We ran DFT (LDA) on ZrReS2Te2 (P-6m2) and found that its volume is 21.8 Å³ per atom.
We ran DFT (r2SCAN) on the manganese mercury gallium oxide Mn<sub>4</sub>HgGaO<sub>7</sub> (P6<sub>3</sub>/mmc) and found that its magnetic moment is 1.46 μB per atom.
When Pt<sub>3</sub>SSe<sub>5</sub> (P3m1) ((0001) in-plane biaxial strain of -2%) is calculated with PBE+D3(BJ), the strain normal to the (0001) plane is 3.163 %.
We ran r2SCAN+D3(BJ) on GaBNSb (P-6m2) (remark: doubtful) and found that its lattice constant c is 7.233 Å.
When Ga2TeSe (R3m) is calculated with SevenNet-0+D3(BJ) (machine-learned potential), the lowest optical phonon at the zone centre (negative if imaginary) is 36.55 cm⁻¹.
When the cadmium lead selenide Cd<sub>3</sub>PbSe<sub>4</sub> (Pm-3m) is calculated with PW91, the calculated band gap is 0.00 eV.
When K2NiF4-type Sr<sub>2</sub>SnO<sub>4</sub> (I4/mmm) ((001) in-plane biaxial strain of +0.75%) is calculated with DFT (PBE), the volume is 15.5 Å³ per atom.
We ran DFT (LDA) on ordered Ta<sub>0.5</sub>Nb<sub>0.5</sub>As (Imm2) and found that its bulk modulus is 193 GPa.
When the indium scandium oxide InScO<sub>3</sub> (C2/m) is calculated with SevenNet-0+D3(BJ) (machine-learned potential) (remark: without LO-TO splitting), the highest zone-center phonon is 638 cm⁻¹.
When the tantalum molybdenum sulfide TaMoS<sub>4</sub> (P-6m2) ((0001) in-plane biaxial strain of +1%) is calculated with PBE+D3(BJ), the density of states within about 0.2 eV of the Fermi level is 0.394 states/eV per atom, the energy relative to the unstrained cell is 2.784 meV/atom and the mean in-plane stress, positive in tension is 2.638 GPa.
When Mg2Pb (Fm-3m) (-1% uniaxial strain along [110]) is calculated with EAM (force field), the lowest optical phonon at the zone centre (negative if imaginary) is 155.3 cm⁻¹.
We ran PBE+U on Li2NiO2F (C2/m) and found that its lattice constant a is 5.126 Å, its lattice constant b is 2.813 Å, its lattice constant c is 14.21 Å and its β of the conventional cell is 92.10 °.
We ran PBE+U on Ag4Cu3FeF12 (P-1) and found that its magnetic moment is 0.15 μB per atom.
When ZrSiO4 (P2) is calculated with MACE-MPA-0 (machine-learned potential), the formation energy is -3.04 eV per atom. In the lab, ZrSiO4 (phase not stated) shows a formation enthalpy of -3.5125 eV/atom (298 K).
We ran DFT (PBE) on intermetallic Au<sub>4</sub>PdIn<sub>2</sub>Sn (Pmm2) and found that its volume is 20.7 Å³ per atom.
When ordered Ta<sub>0.375</sub>Nb<sub>0.625</sub>N (P3m1) ((0001) in-plane biaxial strain of -2.4%) is calculated with DFT (r2SCAN), the density of states within about 0.4 eV of the Fermi level is 0.067 states/eV per atom, the energy relative to the unstrained cell is 33.17 meV/atom and the mean in-plane stress, positive in tension is -20.93 GPa.